Computed values

oxidative attack of HO₂⁻ on the Si–Si bond of the Si(OH)₃–Si(SiH₃)₃ cluster model of Si in water, 1 M etchant, +3 explicit H2O, multi-step oxidation; ωB97M-V/SMD//B3LYP-D4 (remark: this method missed its lab check); electronic energy of the reactant complex relative to the isolated reactants: -88.4 kJ mol⁻¹; electronic energy of TS1 (Si–O bond formation and H transfer) relative to the separated reactants: -55.7 kJ mol⁻¹; E_elec rel. to isolated reactants (INT, adduct): -80.0 kJ mol⁻¹; SCF energy of TS2 relative to the separated reactants, Si-O bond making, Si-Si and O-O bond rupture with H transfer: -61.1 kJ mol⁻¹; ΔE_elec of the product complex vs. separated reactants: -595.1 kJ mol⁻¹
Si–O bond-breaking step in the wet etching of SiO₂ (modeled by the Si(OSiH₃)₂(OH)-OH cluster) by aqueous HF with H₃PO₄, with 3 extra water molecules treated explicitly, 1 mol L⁻¹ preassembled etchant, via an associative pathway; ωB97M-V/SMD//B3LYP-D4 (remark: this method missed its lab check); electronic energy of the reactant complex relative to the isolated reactants: -38.8 kJ mol⁻¹; electronic energy of TS1 (Si–F bond formation and H transfer) relative to the separated reactants: -20.7 kJ mol⁻¹; electronic energy ΔE of the first intermediate (an adduct) with the separated reactants as zero: -42.6 kJ mol⁻¹; electronic energy of the hydrogen-transfer transition state (TS2) referenced to the infinitely separated reactants: -32.8 kJ mol⁻¹; INT2 (adduct) electronic energy relative to infinitely separated reactants: -39.2 kJ mol⁻¹; electronic energy of the third transition state (Si–O bond breaking) with respect to the separated reactants: -31.6 kJ mol⁻¹
wet-chemical oxidation of the Si-Si bond in the silicon model cluster SiH₃-SiH₃ by aqueous Cl₂, oxidation by a one-step mechanism, 1 mol dm⁻³ etchant, 3 explicit water molecules added; ωB97M-V/SMD//B3LYP-D4 (remark: this method missed its lab check); electronic energy of the reactant complex relative to the isolated reactants: -20.4 kJ mol⁻¹; electronic energy of the transition state relative to the separated reactants (Si-O forms, Si-Cl forms, Si-Si breaks, Cl-Cl breaks and 2 H transfers): 48.9 kJ/mol; ΔE_elec of the product complex vs. separated reactants: -420.1 kJ mol⁻¹
the aqueous cleavage of the Si-H bond of Si(SiH3)2(OH)-H (a cluster model of silicon) by NH2O⁻, 3 further explicit waters, etchant at 1 mol/L, associative path; ωB97M-V/SMD//B3LYP-D4 (remark: this method missed its lab check); electronic energy of the reactant complex relative to the isolated reactants: -82.9 kJ mol⁻¹; electronic energy of TS1 (Si–O bond formation and H transfer) relative to the separated reactants: -58.6 kJ mol⁻¹; E_elec rel. to isolated reactants (INT, adduct): -77.8 kJ mol⁻¹; electronic energy of the second transition state relative to the separated reactants (Si-H breaks and 2 H transfers): -18.0 kJ/mol; ΔE_elec of the product complex vs. separated reactants: -122.8 kJ mol⁻¹
aqueous reaction of water with the SiO₂ model cluster SiF₃-OSi(OH)₃ that breaks the Si–O bond, associative pathway in pure water, 2 extra explicit H2O; ωB97M-V/SMD//B3LYP-D4 (remark: this method missed its lab check); electronic energy of the reactant complex relative to the isolated reactants: -47.9 kJ mol⁻¹; electronic energy change from the separated reactants to the first transition state (forming the Si-O bond): -47.6 kJ mol⁻¹; electronic energy ΔE of the first intermediate (an adduct) with the separated reactants as zero: -62.4 kJ mol⁻¹; electronic energy of the hydrogen-transfer transition state (TS2) referenced to the infinitely separated reactants: -42.4 kJ mol⁻¹; INT2 (adduct) electronic energy relative to infinitely separated reactants: -54.3 kJ mol⁻¹; electronic energy of the third transition state (hydrogen transfer) with respect to the separated reactants: -33.3 kJ mol⁻¹
aqueous cleavage of the Si-O bond of SiF-O at a bridgehead of the cage Si(OSiH2O)3SiH (a cluster model of SiO2) by HF with H3O⁺, with 3 extra water molecules treated explicitly, 1 mol L⁻¹ preassembled etchant, via an associative pathway; ωB97M-V/SMD//B3LYP-D4 (remark: this method missed its lab check); electronic energy of the reactant complex relative to the isolated reactants: -28.9 kJ mol⁻¹; electronic energy of TS1 (Si–F bond formation and H transfer) relative to the separated reactants: -12.0 kJ mol⁻¹; electronic energy ΔE of the first intermediate (an adduct) with the separated reactants as zero: -22.5 kJ mol⁻¹; electronic energy of the hydrogen-transfer transition state (TS2) referenced to the infinitely separated reactants: -20.3 kJ mol⁻¹; INT2 (adduct) electronic energy relative to infinitely separated reactants: -26.5 kJ mol⁻¹; electronic energy of the third transition state (Si–O bond breaking) with respect to the separated reactants: -26.0 kJ mol⁻¹
the aqueous cleavage of the Ti-O bond of Ti(OH)3-OTi(OH)3 (a cluster model of TiO2) by acid hydrolysis with H3O⁺, 4 further explicit waters, etchant at 1 mol/L, hydrolysis; ωB97M-V/SMD//B3LYP-D4 (remark: this method missed its lab check; includes the metal's uptake of water; the metal may hold too few waters; forms with a further bridge, which can be much lower, were left out); electronic energy of the reactant complex relative to the isolated reactants: -115.6 kJ mol⁻¹; relative electronic energy of the Ti–O cleavage transition state (separated reactants as zero): -66.5 kJ mol⁻¹; ΔE_elec of the product complex vs. separated reactants: -78.6 kJ mol⁻¹
Si-N bond breaking by aqueous N(CH₃)₄⁺/OH⁻ etchant in the Si nitride model cluster Si(NH₂)₂(OH)-NH₂, with 3 extra water molecules treated explicitly, 1 mol L⁻¹ preassembled etchant, via an associative pathway; ωB97M-V/SMD//B3LYP-D4 (remark: this method missed its lab check); electronic energy of the reactant complex relative to the isolated reactants: -66.6 kJ mol⁻¹; electronic energy of TS1 (Si–O bond formation and H transfer) relative to the separated reactants: -8.2 kJ mol⁻¹; electronic energy ΔE of the first intermediate (an adduct) with the separated reactants as zero: -53.4 kJ mol⁻¹; electronic energy of the hydrogen-transfer transition state (TS2) referenced to the infinitely separated reactants: -33.5 kJ mol⁻¹; INT2 (adduct) electronic energy relative to infinitely separated reactants: -66.7 kJ mol⁻¹; TS3 electronic energy referenced to the free reactants (Si-N bond-breaking and H-transfer step): -60.7 kJ mol⁻¹